Computed values

At the r2SCAN level, an O atom (bonded to 3 In and 1 Zn; 3.33 Å from the defect) at an O vacancy (charge +2; the missing O was bonded to 4 In; nearest metals In at 2.0 Å, In at 2.5 Å, In at 2.9 Å, In at 3.0 Å and Zn at 3.2 Å) in amorphous indium zinc oxide with an atomic In:Zn ratio of 5:1 (remark: not checked against measurements; a learned potential made the glass; includes a lasting rearrangement of the glass; without the cell's charged background, about 0.2 eV higher per unit of positive charge; with the core hole its sign may differ) shows an O 1s binding energy shift without final-state effects, relative to the O average in the defect-free film of 0.12 eV and an O 1s BE shift (initial state only, same atom, defective minus pristine) of -0.07 eV.

According to r2SCAN, an O atom (bonded to 2 In, 1 Ga and 1 Zn; to 2 In and 1 Ga without the defect; 3.63 Å from the defect) at interstitial H (charge -1; as a hydroxyl; nearest metals Zn at 2.4 Å, Zn at 2.7 Å, In at 2.7 Å, In at 2.9 Å and In at 2.9 Å) in a-In–Ga–Zn–O with cation ratio In:Ga:Zn = 3:1:1 (remark: not checked against measurements; a learned potential made the glass; metals trap two of the electrons, and in HSE06 such forms are almost never as stable as charge +1; includes a lasting rearrangement of the glass; without the cell's charged background, about 0.2 eV higher per unit of positive charge; with the core hole its sign may differ) has an O 1s binding energy shift without final-state effects, relative to the O average in the defect-free film of 0.16 eV and an O 1s BE shift (initial state only, same atom, defective minus pristine) of 0.33 eV.

At the r2SCAN level, an O atom (bonded to 3 Ga; 2.62 Å from the defect) at an O vacancy (charge +2; the missing O was bonded to 2 Ga and 1 Zn; nearest metals Ga at 2.3 Å, Zn at 2.3 Å, Ga at 2.4 Å, Ga at 3.1 Å and Ga at 3.4 Å) in amorphous gallium zinc oxide with an atomic Ga:Zn ratio of 2:1 (remark: not checked against measurements; a learned potential made the glass; without the cell's charged background, about 0.2 eV higher per unit of positive charge; with the core hole its sign may differ) shows an O 1s binding energy shift without final-state effects, relative to the O average in the defect-free film of 0.79 eV and an O 1s BE shift (initial state only, same atom, defective minus pristine) of 0.31 eV.

At the r2SCAN level, an O atom (bonded to 3 In and 1 Ga; 3.89 Å from the defect) at interstitial H (charge +1; as a hydroxyl; nearest metals Ga at 2.2 Å, Ga at 2.5 Å, In at 2.7 Å, In at 2.8 Å and Ga at 2.8 Å) in amorphous indium gallium oxide with an atomic In:Ga ratio of 2:1 (remark: not checked against measurements; a learned potential made the glass; without the cell's charged background, about 0.2 eV higher per unit of positive charge; with the core hole its sign may differ) shows an O 1s binding energy shift without final-state effects, relative to the O average in the defect-free film of 0.22 eV and an O 1s BE shift (initial state only, same atom, defective minus pristine) of 0.05 eV.

At the r2SCAN level, an O atom (bonded to 1 In and 3 Zn; 3.42 Å from the defect) at interstitial H (charge +1; as a hydroxyl; nearest metals In at 2.4 Å, Zn at 2.4 Å, In at 2.7 Å, Zn at 2.7 Å and In at 2.7 Å) in amorphous indium zinc oxide with an atomic In:Zn ratio of 1:1 (remark: not checked against measurements; a learned potential made the glass; without the cell's charged background, about 0.2 eV higher per unit of positive charge; with the core hole its sign may differ) shows an O 1s binding energy shift without final-state effects, relative to the O average in the defect-free film of 0.49 eV and an O 1s BE shift (initial state only, same atom, defective minus pristine) of 0.15 eV.

According to r2SCAN, an O atom (neighbours Ga at 1.79 Å (which has 4 O), Ga at 1.89 Å (3 O), Ga at 2.00 Å (5 O); 2.77 Å from the defect) at an O vacancy with one H 3.0 Å away (charge +1; as H on metal; the missing O was bonded to 2 In and 2 Ga; the metals nearest to the vacant site are In at 2.2 Å, Ga at 2.4 Å, Ga at 2.4 Å, In at 2.8 Å and Ga at 3.4 Å) in amorphous indium gallium oxide with an atomic In:Ga ratio of 1:1 (remark: not checked against measurements; a learned potential made the glass; without the cell's charged background, about 0.2 eV higher per unit of positive charge; with the core hole its sign may differ) has an O 1s binding energy shift without final-state effects, relative to the O average in the defect-free film of 0.20 eV and an O 1s BE shift (initial state only, same atom, defective minus pristine) of 0.43 eV.

According to r2SCAN, an O atom (bonded to 3 Ga; 3.15 Å from the defect) at an O vacancy (charge 0; the missing O was bonded to 2 In and 2 Ga; nearest metals Ga at 1.6 Å, In at 2.0 Å, In at 2.2 Å, Ga at 2.2 Å and Zn at 3.5 Å) in a-In–Ga–Zn–O with cation ratio In:Ga:Zn = 2:3:1 (remark: not checked against measurements; a learned potential made the glass; with the core hole its sign may differ) has an O 1s binding energy shift without final-state effects, relative to the O average in the defect-free film of 0.56 eV and an O 1s BE shift (initial state only, same atom, defective minus pristine) of -0.19 eV.

According to r2SCAN, an O atom (bonded to 2 In and 3 Zn; to 1 In and 3 Zn without the defect; 3.54 Å from the defect) at an O vacancy holding one H (charge +1; as H on metal; the missing O was bonded to 1 Ga and 3 Zn; nearest metals Zn at 1.8 Å, Zn at 2.0 Å, Zn at 2.3 Å, Ga at 2.9 Å and Zn at 3.4 Å) in a-In–Ga–Zn–O with cation ratio In:Ga:Zn = 2:1:3 (remark: not checked against measurements; a learned potential made the glass; without the cell's charged background, about 0.2 eV higher per unit of positive charge; with the core hole its sign may differ) has an O 1s binding energy shift without final-state effects, relative to the O average in the defect-free film of -0.27 eV and an O 1s BE shift (initial state only, same atom, defective minus pristine) of 0.13 eV.

According to r2SCAN, an O atom (bonded to 2 In, 1 Ga and 1 Zn; 3.01 Å from the defect) at interstitial H (charge -1; as a hydroxyl; nearest metals Ga at 2.5 Å, Ga at 2.5 Å, In at 2.6 Å, In at 2.7 Å and In at 2.8 Å) in amorphous In-Ga-Zn oxide (In:Ga:Zn = 4:1:1) (remark: not checked against measurements; a learned potential made the glass; the structure isn't a minimum in HSE06; metals trap two of the electrons, and in HSE06 such forms are almost never as stable as charge +1; without the cell's charged background, about 0.2 eV higher per unit of positive charge; with the core hole its sign may differ) has an O 1s binding energy shift without final-state effects, relative to the O average in the defect-free film of 0.63 eV and an O 1s BE shift (initial state only, same atom, defective minus pristine) of 0.48 eV.

At the r2SCAN level, an O atom (bonded to 3 In and 1 Zn; 3.12 Å from the defect) at an O vacancy holding one H (charge +1; as H on metal; the missing O was bonded to 2 In and 2 Zn; nearest metals Zn at 1.8 Å, In at 2.2 Å, In at 2.2 Å, Zn at 2.9 Å and Zn at 3.5 Å) in a-In–Ga–Zn–O with cation ratio In:Ga:Zn = 5:1:3 (remark: not checked against measurements; a learned potential made the glass; without the cell's charged background, about 0.2 eV higher per unit of positive charge; with the core hole its sign may differ) shows an O 1s binding energy shift without final-state effects, relative to the O average in the defect-free film of 0.41 eV and an O 1s BE shift (initial state only, same atom, defective minus pristine) of 0.04 eV.

At the r2SCAN level, an O atom (bonded to 4 In; 3.65 Å from the defect) (the higher in shift of 2 such) at interstitial H (charge -1; as a hydroxyl; nearest metals In at 2.5 Å, In at 2.6 Å, In at 2.6 Å, In at 2.7 Å and In at 3.0 Å) in amorphous In<sub>2</sub>O<sub>3</sub> (remark: not checked against measurements; a learned potential made the glass; it may ionize in a larger cell; metals trap two of the electrons, and in HSE06 such forms are almost never as stable as charge +1; includes a lasting rearrangement of the glass; without the cell's charged background, about 0.2 eV higher per unit of positive charge; with the core hole its sign may differ) shows an O 1s binding energy shift without final-state effects, relative to the O average in the defect-free film of 0.72 eV and an O 1s BE shift (initial state only, same atom, defective minus pristine) of -0.01 eV.

At the r2SCAN level, an O atom (bonded to 2 Ga and 1 Zn; 2.23 Å from the defect) at interstitial H (charge -1; as a hydroxyl; nearest metals Ga at 2.4 Å, Ga at 2.6 Å, Ga at 2.7 Å, Zn at 3.0 Å and Ga at 3.2 Å) in amorphous Ga-Zn oxide (Ga:Zn = 5:1) (remark: not checked against measurements; a learned potential made the glass; metals trap two of the electrons; without the cell's charged background, about 0.2 eV higher per unit of positive charge; with the core hole its sign may differ) shows an O 1s binding energy shift without final-state effects, relative to the O average in the defect-free film of -0.56 eV and an O 1s BE shift (initial state only, same atom, defective minus pristine) of 0.12 eV.

According to r2SCAN, an O atom (bonded to 1 In and 2 Zn; 3.90 Å from the defect) at interstitial H (charge -1; as a hydroxyl; nearest metals Zn at 2.3 Å, Zn at 2.4 Å, In at 2.4 Å, Zn at 2.5 Å and Ga at 3.3 Å) in amorphous In-Ga-Zn oxide (In:Ga:Zn = 2:1:2) (remark: not checked against measurements; a learned potential made the glass; it may ionize in a larger cell; metals trap two of the electrons, and in HSE06 such forms are almost never as stable as charge +1; without the cell's charged background, about 0.2 eV higher per unit of positive charge; with the core hole its sign may differ) has an O 1s binding energy shift without final-state effects, relative to the O average in the defect-free film of -0.33 eV and an O 1s BE shift (initial state only, same atom, defective minus pristine) of -0.07 eV.

According to r2SCAN, an O atom (bonded to 4 In; 3.57 Å from the defect) at an O vacancy holding two H (charge 0; as two H on metals; the missing O was bonded to 2 In and 2 Zn; nearest metals In at 2.0 Å, Zn at 2.0 Å, Zn at 2.2 Å, In at 2.7 Å and Ga at 3.3 Å) in amorphous InGaZnO4 (cooled at 3 K/ps) (remark: not checked against measurements; a learned potential made the glass; with the core hole its sign may differ) has an O 1s binding energy shift without final-state effects, relative to the O average in the defect-free film of 0.18 eV and an O 1s BE shift (initial state only, same atom, defective minus pristine) of -0.23 eV.

According to r2SCAN, an O atom (bonded to 2 In and 2 Ga; 3.66 Å from the defect) at interstitial H (charge +1; as a hydroxyl; nearest metals Ga at 2.5 Å, Ga at 2.7 Å, Ga at 2.7 Å, In at 2.7 Å and Ga at 3.3 Å) in amorphous In-Ga oxide (In:Ga = 1:2) (remark: not checked against measurements; a learned potential made the glass; without the cell's charged background, about 0.2 eV higher per unit of positive charge; with the core hole its sign may differ) has an O 1s binding energy shift without final-state effects, relative to the O average in the defect-free film of -0.40 eV and an O 1s BE shift (initial state only, same atom, defective minus pristine) of 0.03 eV.

According to r2SCAN, an O atom (bonded to 2 In and 3 Zn; 2.96 Å from the defect) at an O vacancy with one H 2.9 Å away (charge -1; as H on metal; the missing O was bonded to 1 In and 3 Zn; the metals nearest to the vacant site are Zn at 1.5 Å, Zn at 1.6 Å, Zn at 1.9 Å, In at 2.7 Å and In at 2.9 Å) in amorphous In-Zn oxide (In:Zn = 1:2) (remark: not checked against measurements; a learned potential made the glass; metals trap two of the electrons, and in HSE06 such forms are almost never as stable as charge +1; without the cell's charged background, about 0.2 eV higher per unit of positive charge; with the core hole its sign may differ) has an O 1s binding energy shift without final-state effects, relative to the O average in the defect-free film of 0.04 eV and an O 1s BE shift (initial state only, same atom, defective minus pristine) of 0.15 eV.